We ran GGA-PBEsol on BaTiS3 in P3m1 and found that its average electron effective mass is 0.82 m₀. When Ge2H6O2S in Cmcm, #63 is calculated with r2SCAN+D3(BJ), the average electron effective mass is 0.78 m₀. We ran TASK on Hf2PtS6 in R-3, #148 (remark: doubtful) and found that its average electron effective mass is 1.42 m₀. We ran r2SCAN+rVV10 on Si2CN4 in Aea2 (+0.5% uniaxial strain along [010]) and found that its average electron effective mass is 1.09 m₀. We ran r²SCAN on ZnAt2 in I-42d and found that its average electron effective mass is 0.22 m₀. We ran HSE06 on CdSiN2 in I-42d, #122 ((001)-plane biaxial strain: -1.2%) and found that its average electron effective mass is 0.34 m₀. We ran r²SCAN on CsCuF6 in R-3, #148 (at the lattice parameters of CsAuF6) (remark: doubtful) and found that its average electron effective mass is 4.27 m₀. When Na2InGaSe4 in I-4, #82 is calculated with GGA-PBEsol, the average electron effective mass is 0.20 m₀. We ran rev-vdW-DF2 on ZnAs2Te in R3m, #160 and found that its average electron effective mass is 0.20 m₀. We ran r²SCAN on CsHgCoH6 in P312 (at 3 GPa) and found that its average electron effective mass is 1.05 m₀. When Li2Lu2Pd2SnSi in R3m, #160 (at the lattice parameters of Li2Lu2Pd2SiGe) is calculated with LDA, the average electron effective mass is 0.48 m₀. When alpha-TeO2 in P4_12_12, #92 (+3% biaxial (001) strain at constant perpendicular cell length) is calculated with SCAN+rVV10, the average electron effective mass is 0.90 m₀. We ran r²SCAN on Cs2Li2NiPdSe4 in Pmm2 and found that its average electron effective mass is 0.70 m₀. We ran LDA on RbAlS2 in C2/c (remark: doubtful) and found that its average electron effective mass is 0.30 m₀. We ran GGA-PBEsol on Mg2Nb2O7 in C2/m and found that its average electron effective mass is 1.91 m₀. We ran GGA-PBEsol on K2AuCuSe2 in C2/m, #12 ((010)-plane biaxial strain: -1.5%) and found that its average electron effective mass is 0.36 m₀. We ran r2SCAN+D3(BJ) on C4H20Al4Cl2P2O6 in P-1 and found that its average electron effective mass is 1.48 m₀. We ran GGA-PBEsol on TiPtS3Se in Pm, #6 (remark: doubtful) and found that its average electron effective mass is 0.61 m₀. When KHg2PSe4 in I222 is calculated with GGA-PBEsol, the average electron effective mass is 0.10 m₀. We ran r²SCAN on SrHOF in P6_3mc, #186 (shear strain of +3% between the [1-100] and [11-20] directions) and found that its average electron effective mass is 0.50 m₀. When Pb3SnHf2O9 in P4/mmm, #123 (at 1.5 GPa) is calculated with SCAN (remark: doubtful), the average electron effective mass is 0.29 m₀. We ran GGA-PBEsol on CsK2InBr4 in I4/mmm, #139 (at 2 GPa) and found that its average electron effective mass is 0.41 m₀. When InBPSb in P3m1, #156 is calculated with HSE06, the average electron effective mass is 0.26 m₀. When alpha-PbO2-type SnO2 ((100)-plane biaxial strain: -1.5%) is calculated with SOGGA, the average electron effective mass is 0.18 m₀. In experiments on unstrained SnO2 (P42/mnm), the electron mass is 0.3 m_e (density-of-states).